Relaxed structures from a DFT study of Ni on Ga's site at the As core of the Frank partial of vacancy type in GaAs (F-43m)

They can include metastable forms and reference structures, such as a clean host or a free molecule. Learned potentials proposed many of the starting structures, and made any amorphous part.

The defect in the dipole's cell (As308Ga307Ni, charge -1, net moment 2 μB), relaxed in r2SCAN:
616
Lattice="21.3215 -21.2769 -1.8854 20.0624 21.2769 1.9412 0 0 16.0337" pbc="T T T"
Ga 26.289 -11.037 0.031
As 26.291 -8.578 0.035
Ga 28.539 -7.612 0.008
As 33.07 -7.452 0.03
Ga 7.866 -6.632 0.043
As 28.511 -5.204 0.021
Ga 24.007 -4.542 0.045
As 7.913 -4.177 0.033
Ga 30.556 -3.881 0.033
As 35.282 -3.735 0.05
Ga 10.273 -3.587 -0.047
Ga 3.362 -2.955 0.032
As 24.099 -2.108 0.046
Ga 29.543 -1.698 0.034
Ga 26.363 -1.223 0.025
As 3.511 -0.472 0.045
As 37.714 -0.356 0.05
As 19.112 -18.344 0.092
Ga 21.503 -17.585 0.094
As 21.588 -15.12 0.074
Ga 23.948 -14.343 0.059
Ga 16.948 -14.102 0.078
As 23.972 -11.877 0.051
As 17.002 -11.637 0.071
Ga 19.348 -10.95 0.066
Ga 12.429 -10.402 0.078
As 19.379 -8.499 0.064
As 12.443 -7.95 0.089
Ga 21.701 -7.755 0.055
Ga 14.81 -7.387 0.06
Ga 35.274 -6.262 0.051
As 21.707 -5.309 0.056
As 14.841 -4.957 0.062
Ga 17.184 -4.328 0.069
Ga 37.642 -2.852 0.056
As 17.237 -1.909 0.092
Ga 19.551 -1.173 0.072
Ga 12.619 -0.607 0.09
Ga 14.937 2.11 0.218
As 12.586 1.739 0.864
Ga 9.468 7.579 1.792
As 7.235 -0.648 1.905
As 7.357 6.207 1.948
As 14.089 7.652 1.925
As 9.532 10.037 1.879
Ga 11.684 11.335 1.912
Ga 27.46 -14.28 2.041
As 27.472 -11.778 2.046
Ga 29.687 -10.619 2.019
As 29.761 -8.155 2.032
Ga 25.15 -7.764 2.042
Ga 31.893 -6.783 2.039
As 25.15 -5.313 2.045
Ga 27.409 -4.384 2.026
As 31.889 -4.272 2.038
As 4.515 -3.837 2.031
Ga 6.902 -3.126 2.028
Ga 34.057 -2.935 2.047
As 27.728 -1.953 2.032
As 34.068 -0.306 2.042
Ga 4.88 0.294 2.008
Ga 31.876 0.993 2.031
As 22.985 1.179 2.049
Ga 25.293 1.954 2.036
As 4.996 2.811 2.008
As 32.157 3.476 2.021
Ga 7.406 3.633 1.992
Ga 34.543 4.031 2.024
As 25.299 4.36 2.025
As 18.532 4.522 2.046
Ga 27.644 4.927 2.02
Ga 20.819 5.302 2.029
As 34.652 6.517 2.014
As 27.723 7.359 2.006
As 20.842 7.741 1.995
Ga 30.102 7.865 2.008
Ga 23.156 8.479 1.998
Ga 16.332 8.581 1.964
As 30.123 10.32 1.999
As 23.186 10.921 1.983
As 16.306 11.024 1.95
Ga 25.525 11.605 1.989
Ga 18.61 11.865 1.965
As 25.563 14.049 1.978
As 18.637 14.321 1.956
Ga 20.978 15.104 1.967
As 21.05 17.563 1.96
As 22.691 -18.41 2.102
Ga 17.943 -17.493 2.095
As 25.123 -15.151 2.069
As 18.065 -15.013 2.082
Ga 20.428 -14.28 2.078
As 20.481 -11.816 2.069
As 13.547 -11.337 2.071
Ga 22.818 -11.047 2.058
Ga 15.899 -10.716 2.075
As 22.842 -8.587 2.056
As 15.921 -8.266 2.075
As 8.957 -7.569 2.054
Ga 18.267 -7.622 2.069
Ga 11.304 -6.957 2.062
As 18.292 -5.186 2.073
As 11.316 -4.479 2.058
Ga 20.605 -4.454 2.063
Ga 13.721 -4.107 2.067
As 20.684 -2.017 2.066
As 13.688 -1.713 2.064
Ga 22.99 -1.248 2.054
Ga 16.066 -1.075 2.08
Ga 38.959 0.452 2.052
As 16.247 1.316 2.093
Ga 18.513 2.091 2.066
Ga 13.979 5.256 2.127
As 11.558 4.748 2.528
As 12.734 1.497 3.384
As 10.847 6.885 3.664
Ga 12.894 8.277 3.907
As 12.89 10.712 3.923
As 15.149 14.249 3.943
As 17.505 17.598 3.949
As 19.976 20.875 3.948
Ga 26.275 -11.036 4.05
As 12.446 -7.937 4.043
Ga 28.514 -7.58 4.029
As 33.075 -7.468 4.04
As 28.498 -5.181 4.038
Ga 30.554 -3.876 4.04
As 35.282 -3.737 4.049
Ga 3.362 -2.957 4.023
Ga 29.539 -1.694 4.021
Ga 26.364 -1.229 4.047
As 3.52 -0.476 3.986
Ga 1.181 0.392 3.991
As 30.535 0.501 4.04
Ga 35.364 0.515 4.037
As 26.395 1.152 4.049
Ga 15.027 2.11 4.028
As 8.548 2.608 4.035
As 35.62 3.047 4.033
Ga 3.769 3.643 3.987
As 28.735 4.119 4.044
As 21.911 4.452 4.04
Ga 31.124 4.48 4.038
Ga 24.217 5.192 4.045
Ga 17.423 5.344 4.048
As 31.211 6.937 4.018
Ga 33.575 7.481 4.021
As 24.27 7.622 4.003
As 17.436 7.778 3.988
Ga 26.609 8.276 3.989
Ga 19.731 8.585 4
As 26.641 10.708 3.987
As 19.747 11.033 3.976
Ga 29.015 11.252 4.001
Ga 15.129 11.77 3.953
Ga 22.074 11.797 3.984
As 22.122 14.252 3.973
Ga 24.476 14.973 3.982
Ga 17.467 15.128 3.957
Ga 19.877 18.398 3.957
As 19.113 -18.345 4.102
Ga 21.504 -17.588 4.106
As 21.585 -15.123 4.086
Ga 23.942 -14.347 4.076
Ga 16.947 -14.108 4.084
As 23.963 -11.879 4.066
As 17.002 -11.643 4.076
Ga 19.348 -10.952 4.074
Ga 12.436 -10.39 4.06
As 26.281 -8.575 4.05
As 19.38 -8.501 4.071
Ga 21.703 -7.757 4.062
Ga 14.81 -7.368 4.084
Ga 7.859 -6.63 4.056
Ga 35.276 -6.265 4.057
As 21.71 -5.311 4.064
As 14.834 -4.931 4.092
Ga 24.01 -4.544 4.052
Ga 17.183 -4.323 4.078
As 7.898 -4.162 4.054
Ga 37.641 -2.851 4.063
As 24.1 -2.11 4.059
As 17.237 -1.905 4.066
Ga 19.55 -1.167 4.059
Ga 12.696 -0.791 4.131
As 37.713 -0.355 4.054
Ga 8.218 0.092 4.08
As 19.556 1.264 4.095
Ga 21.855 2.018 4.054
As 15.163 4.503 4.087
Ga 10.267 -3.642 4.169
Ga 11.015 3.093 4.246
As 10.341 -1.224 4.805
Ga 28.611 1.829 4.799
Ga 9.56 7.322 5.789
As 9.598 9.876 5.835
As 7.349 6.144 5.903
As 13.992 7.524 5.941
Ga 11.684 11.309 5.926
As 27.489 -11.805 6.039
Ga 29.717 -10.668 5.959
As 29.774 -8.188 6.004
Ga 31.891 -6.782 6.036
Ga 27.408 -4.375 6.045
As 31.889 -4.267 6.043
As 4.472 -3.85 6.04
As 27.745 -1.947 6.048
As 34.129 -0.336 6.05
Ga 4.671 0.329 6.026
Ga 31.936 0.873 6.04
Ga 25.22 1.914 6.044
As 4.956 2.815 6.001
As 32.155 3.413 6.03
Ga 7.382 3.589 6.012
Ga 34.529 4.021 6.035
As 25.34 4.342 6.031
Ga 27.67 5.062 6.027
Ga 20.803 5.291 6.045
As 34.651 6.509 6.027
As 27.71 7.458 6.013
As 20.855 7.733 6
Ga 30.106 7.885 6.016
Ga 16.246 8.514 5.982
Ga 23.166 8.481 6.005
As 30.132 10.336 6.008
As 23.188 10.922 5.99
As 16.282 10.978 5.963
Ga 25.532 11.587 5.997
Ga 18.59 11.843 5.976
As 25.562 14.038 5.989
As 18.628 14.306 5.964
Ga 20.972 15.097 5.972
As 21.048 17.559 5.963
As 22.697 -18.409 6.117
Ga 17.941 -17.492 6.104
As 25.14 -15.152 6.078
As 18.062 -15.012 6.091
Ga 20.424 -14.28 6.088
Ga 27.499 -14.316 6.051
As 20.478 -11.815 6.079
As 13.537 -11.317 6.077
Ga 22.813 -11.045 6.07
Ga 15.898 -10.729 6.08
As 22.84 -8.585 6.067
As 15.923 -8.285 6.076
Ga 25.147 -7.758 6.054
As 8.972 -7.573 6.06
Ga 18.266 -7.627 6.076
Ga 11.357 -7.091 6.076
As 25.149 -5.307 6.057
As 18.288 -5.193 6.078
As 11.408 -4.666 6.079
Ga 20.601 -4.46 6.069
Ga 13.741 -4.011 6.1
Ga 6.841 -3.166 6.057
Ga 34.072 -2.951 6.054
As 20.656 -2.025 6.071
As 13.85 -1.567 6.141
Ga 22.967 -1.258 6.061
Ga 16.197 -1.034 6.09
As 6.931 -0.637 6.066
Ga 38.968 0.45 6.059
As 22.941 1.169 6.055
As 16.049 1.369 6.135
Ga 18.38 2.108 6.083
As 18.503 4.534 6.073
Ga 13.89 5.073 6.074
As 12.102 3.43 6.38
As 10.378 -1.191 7.335
Ga 28.613 1.827 7.272
As 10.705 6.858 7.847
Ga 12.827 8.198 7.938
As 12.874 10.662 7.935
Ga 26.289 -11.039 8.046
As 26.29 -8.58 8.05
Ga 28.538 -7.612 8.023
As 33.07 -7.455 8.046
As 28.511 -5.204 8.037
As 7.914 -4.169 8.048
Ga 30.556 -3.881 8.049
Ga 10.278 -3.62 7.982
Ga 3.359 -2.958 8.048
Ga 26.362 -1.223 8.042
Ga 8.329 0.201 7.963
Ga 1.169 0.393 8.036
As 30.534 0.5 8.039
As 26.399 1.157 8.038
As 8.584 2.817 8.05
As 35.621 3.044 8.04
Ga 3.779 3.646 8.008
As 28.735 4.122 8.013
As 21.919 4.45 8.043
Ga 31.124 4.48 8.019
Ga 24.222 5.192 8.018
As 31.211 6.938 8.018
Ga 33.572 7.495 8.024
As 24.268 7.621 8.015
As 17.444 7.778 7.984
Ga 26.608 8.274 8.034
Ga 19.738 8.582 7.994
As 26.638 10.706 8.013
As 19.748 11.03 7.982
Ga 29.01 11.25 8.01
Ga 15.109 11.755 7.958
Ga 22.073 11.793 7.991
As 15.143 14.242 7.951
As 22.112 14.246 7.981
Ga 24.462 14.96 7.987
Ga 17.464 15.127 7.964
As 17.507 17.599 7.956
Ga 19.883 18.401 7.965
As 20.003 20.879 7.954
As 19.112 -18.345 8.11
Ga 21.503 -17.585 8.115
As 21.587 -15.12 8.092
Ga 23.947 -14.344 8.081
Ga 16.948 -14.103 8.095
As 23.971 -11.878 8.069
As 17.002 -11.637 8.088
Ga 19.348 -10.95 8.083
Ga 12.43 -10.404 8.094
As 19.379 -8.499 8.081
As 12.446 -7.951 8.105
Ga 21.7 -7.754 8.072
Ga 14.813 -7.39 8.076
Ga 7.867 -6.637 8.06
Ga 35.274 -6.263 8.067
As 21.707 -5.308 8.073
As 14.845 -4.959 8.078
Ga 24.006 -4.541 8.062
Ga 17.189 -4.328 8.085
As 35.282 -3.736 8.066
Ga 37.642 -2.852 8.073
As 24.098 -2.107 8.063
As 17.241 -1.909 8.109
Ga 29.543 -1.699 8.051
Ga 19.554 -1.173 8.089
Ga 12.695 -0.599 8.112
As 3.503 -0.474 8.06
As 37.717 -0.356 8.067
Ga 35.366 0.513 8.062
As 19.563 1.258 8.057
Ga 21.859 2.016 8.06
As 15.104 4.52 8.119
Ga 17.38 5.346 8.082
Ga 14.947 2.115 8.237
Ga 10.729 4.344 8.165
As 12.595 1.733 8.896
Ga 9.472 7.564 9.806
As 14.089 7.653 9.943
As 9.533 10.026 9.894
Ga 11.684 11.332 9.929
Ga 29.686 -10.62 10.031
As 29.761 -8.156 10.046
Ga 27.409 -4.384 10.042
As 27.727 -1.952 10.048
Ga 4.821 0.308 10.044
Ga 31.877 0.993 10.047
As 4.974 2.812 10.031
As 32.158 3.476 10.038
Ga 34.544 4.03 10.041
As 25.299 4.361 10.042
Ga 27.644 4.927 10.037
Ga 20.82 5.302 10.046
As 7.361 6.179 9.96
As 34.653 6.517 10.03
As 27.724 7.36 10.022
As 20.843 7.742 10.012
Ga 30.102 7.864 10.024
Ga 23.157 8.481 10.015
Ga 16.333 8.581 9.982
As 30.124 10.32 10.015
As 23.187 10.923 10
As 16.306 11.024 9.967
Ga 25.527 11.606 10.006
Ga 18.611 11.865 9.982
As 25.563 14.052 9.995
As 18.638 14.321 9.972
Ga 20.978 15.104 9.984
As 21.047 17.563 9.976
As 22.693 -18.411 10.124
Ga 17.943 -17.493 10.113
As 25.125 -15.154 10.088
As 18.065 -15.013 10.099
Ga 20.428 -14.28 10.097
Ga 27.464 -14.286 10.055
As 20.481 -11.816 10.086
As 27.474 -11.782 10.056
As 13.547 -11.338 10.088
Ga 22.818 -11.047 10.075
Ga 15.899 -10.717 10.092
As 22.841 -8.587 10.072
As 15.922 -8.267 10.092
Ga 25.15 -7.764 10.057
As 8.958 -7.569 10.071
Ga 18.268 -7.622 10.086
Ga 11.308 -6.964 10.079
Ga 31.893 -6.783 10.054
As 25.15 -5.313 10.061
As 18.292 -5.186 10.091
As 11.322 -4.484 10.085
Ga 20.605 -4.454 10.08
As 31.89 -4.272 10.054
Ga 13.729 -4.115 10.083
As 4.508 -3.837 10.051
Ga 6.899 -3.164 10.057
Ga 34.057 -2.935 10.064
As 20.683 -2.017 10.085
As 13.7 -1.721 10.095
Ga 22.989 -1.248 10.072
Ga 16.075 -1.077 10.101
As 7.177 -0.652 10.055
As 34.069 -0.306 10.058
Ga 38.961 0.452 10.071
As 22.985 1.179 10.066
As 16.25 1.315 10.113
Ga 25.293 1.954 10.053
Ga 18.516 2.092 10.082
Ga 7.386 3.593 10.052
As 18.533 4.522 10.063
Ga 13.986 5.258 10.147
As 11.565 4.739 10.56
As 12.738 1.49 11.411
As 10.846 6.881 11.685
Ga 12.893 8.277 11.925
As 12.89 10.711 11.941
Ga 28.514 -7.579 12.043
Ga 29.539 -1.694 12.036
As 3.523 -0.479 12.033
Ga 1.183 0.391 12.021
Ga 15.03 2.109 12.049
As 35.62 3.047 12.05
Ga 3.771 3.64 12.029
As 31.211 6.937 12.034
Ga 33.576 7.48 12.037
As 24.27 7.622 12.02
As 17.436 7.777 12.006
Ga 26.61 8.276 12.005
Ga 19.731 8.584 12.017
As 26.641 10.709 12.004
As 19.747 11.033 11.993
Ga 29.016 11.251 12.017
Ga 15.129 11.77 11.97
Ga 22.074 11.797 12.002
As 15.149 14.249 11.96
As 22.121 14.253 11.991
Ga 24.476 14.969 12.002
Ga 17.467 15.128 11.974
As 17.506 17.598 11.966
Ga 19.877 18.398 11.977
As 19.979 20.875 11.971
As 19.113 -18.345 12.12
Ga 21.505 -17.588 12.127
As 21.586 -15.123 12.104
Ga 23.945 -14.347 12.095
Ga 16.946 -14.108 12.101
As 23.964 -11.879 12.082
As 17.002 -11.642 12.093
Ga 19.348 -10.952 12.091
Ga 26.277 -11.036 12.063
Ga 12.436 -10.392 12.076
As 26.282 -8.576 12.064
As 19.38 -8.501 12.088
As 12.447 -7.94 12.061
Ga 21.703 -7.756 12.079
As 33.075 -7.466 12.057
Ga 14.81 -7.369 12.102
Ga 7.859 -6.635 12.076
Ga 35.276 -6.264 12.074
As 21.71 -5.311 12.081
As 28.498 -5.181 12.053
As 14.834 -4.934 12.113
Ga 24.01 -4.544 12.069
Ga 17.183 -4.325 12.096
As 7.898 -4.169 12.084
Ga 30.554 -3.876 12.055
As 35.282 -3.736 12.066
Ga 3.363 -2.961 12.052
Ga 37.641 -2.851 12.081
As 24.1 -2.111 12.077
As 17.235 -1.905 12.091
Ga 19.549 -1.167 12.079
Ga 26.364 -1.229 12.064
As 37.714 -0.355 12.072
As 30.534 0.501 12.057
Ga 35.364 0.515 12.054
As 26.395 1.151 12.066
As 19.556 1.263 12.113
Ga 21.855 2.018 12.071
As 8.55 2.603 12.085
As 28.735 4.119 12.06
As 15.162 4.503 12.108
As 21.911 4.452 12.057
Ga 31.124 4.48 12.054
Ga 24.217 5.192 12.062
Ga 17.423 5.343 12.066
Ga 10.266 -3.644 12.192
Ga 12.687 -0.8 12.157
Ga 8.234 0.09 12.217
Ga 11.02 3.083 12.28
As 10.346 -1.24 12.846
Ga 28.611 1.829 12.816
Ga 9.553 7.336 13.81
As 9.597 9.885 13.85
As 7.348 6.159 13.918
Ga 11.684 11.312 13.943
Ga 29.716 -10.662 13.976
As 29.773 -8.183 14.021
As 4.982 2.806 14.027
As 32.154 3.413 14.047
As 25.34 4.342 14.048
Ga 27.67 5.061 14.043
As 34.65 6.509 14.044
As 13.992 7.526 13.959
As 27.709 7.458 14.03
As 20.854 7.733 14.018
Ga 30.106 7.884 14.032
Ga 16.246 8.515 13.999
Ga 23.165 8.48 14.022
As 30.132 10.335 14.024
As 23.187 10.921 14.008
As 16.282 10.979 13.98
Ga 25.531 11.585 14.015
Ga 18.59 11.843 13.993
As 25.562 14.036 14.009
As 18.628 14.306 13.981
Ga 20.971 15.096 13.991
As 21.048 17.558 13.981
As 22.704 -18.409 14.133
Ga 17.94 -17.492 14.12
As 25.145 -15.155 14.094
As 18.062 -15.011 14.108
Ga 20.425 -14.28 14.105
Ga 27.499 -14.303 14.067
As 20.479 -11.815 14.096
As 27.488 -11.795 14.055
As 13.536 -11.316 14.095
Ga 22.814 -11.044 14.086
Ga 15.897 -10.729 14.097
As 22.84 -8.585 14.083
As 15.922 -8.285 14.095
Ga 25.148 -7.76 14.07
As 8.971 -7.578 14.079
Ga 18.266 -7.627 14.093
Ga 11.355 -7.092 14.092
Ga 31.891 -6.78 14.053
As 25.15 -5.309 14.074
As 18.287 -5.193 14.097
As 11.404 -4.672 14.1
Ga 20.6 -4.46 14.086
Ga 27.408 -4.376 14.062
As 31.889 -4.266 14.06
Ga 13.733 -4.01 14.118
As 4.476 -3.855 14.061
Ga 6.842 -3.146 14.084
Ga 34.072 -2.951 14.071
As 20.656 -2.026 14.089
As 27.746 -1.948 14.064
Ga 22.967 -1.259 14.078
Ga 16.182 -1.036 14.112
As 34.128 -0.336 14.067
Ga 4.733 0.307 14.063
Ga 38.968 0.45 14.077
Ga 31.936 0.873 14.057
As 22.94 1.168 14.072
Ga 25.219 1.913 14.061
Ga 18.379 2.106 14.1
Ga 7.411 3.608 14.081
Ga 34.529 4.021 14.052
As 18.502 4.533 14.09
Ga 13.887 5.076 14.094
Ga 20.802 5.29 14.062
As 13.832 -1.567 14.171
As 6.99 -0.653 14.208
As 16.048 1.367 14.155
As 12.085 3.459 14.416
Ga 28.613 1.827 15.289
As 10.283 -1.168 15.382
As 10.701 6.876 15.865
Ni 8.374 0.265 15.959
Ga 3.792 3.638 16.025
As 28.735 4.122 16.03
Ga 31.124 4.481 16.035
Ga 24.222 5.191 16.035
As 31.21 6.938 16.035
Ga 33.571 7.495 16.042
As 24.267 7.62 16.032
As 17.443 7.777 16.001
Ga 12.825 8.201 15.955
Ga 19.736 8.581 16.011
As 12.874 10.665 15.953
As 26.637 10.704 16.03
As 19.747 11.028 15.999
Ga 29.009 11.248 16.027
Ga 15.109 11.756 15.975
Ga 22.071 11.791 16.009
As 15.142 14.243 15.968
As 22.111 14.244 15.998
Ga 24.461 14.959 16.007
Ga 17.464 15.127 15.981
As 17.507 17.599 15.973
Ga 19.884 18.401 15.984
As 20.002 20.878 15.976
Ga 1.179 0.394 16.053
As 30.534 0.5 16.056
Ga 35.364 0.513 16.079
As 26.399 1.156 16.055
As 19.562 1.257 16.074
Ga 21.858 2.015 16.077
As 8.631 2.808 16.079
As 35.62 3.044 16.057
As 21.918 4.449 16.06
As 15.103 4.516 16.137
Ga 17.376 5.345 16.099
Ga 26.607 8.273 16.051
Ga 10.66 4.37 16.174
